Computed values

[HSE06-D3(BJ)//r2SCAN+rVV10] hydroxylated α-cristobalite SiO2(101) (4.9 OH/nm², single silanols), etch step (*CH2)Si(CH3)3 + HCl(g) → *CH3 + SiCl(CH3)3(g) (HCl breaking the last Si-C back bond), 1.63 nm² surface cell (remark: not checked against measurements): reactant adsorption energy (negative if bound) = -0.34 eV, ΔE (separated reactants → separated products) = -0.78 eV, net energy change from separated reactants to separated products at the best site located = -0.84 eV, final-state energy relative to the separated reactants (products still adsorbed) = -1.45 eV, desorption energy of the gas-phase product = 0.66 eV
[HSE06-D3(BJ)//r2SCAN+rVV10] Ge(110)-H surface, reaction GeH3SiH3(g) + H* → GeH3* + SiH4(g) (exchange with a surface group; the molecule's Ge atom gives one of its own H atoms to the leaving group, and takes the surface's) at a surface Ge atom, 1.36 nm² surface cell (remark: not checked against measurements): adsorption energy before reaction (negative if bound) = -0.36 eV, ΔE_rxn from the separated reactants to the separated products = -0.46 eV, reaction energy excluding product desorption (separated reactants to adsorbed products) = -0.68 eV, product desorption energy = 0.22 eV
[rev-vdW-DF2//r2SCAN+rVV10] H/Si(001)-(2×1), H-covered everywhere but the reaction site, reaction B(CH3)3(g) → B(CH3)2* + CH3* (dissociative adsorption) at neighbouring atoms of two dimers in one row (bare Si and bare Si), 2.36 nm² surface cell (remark: not checked against measurements): adsorption energy before reaction (negative if bound) = -0.72 eV, reaction energy ΔE, separated reactants → product = -2.29 eV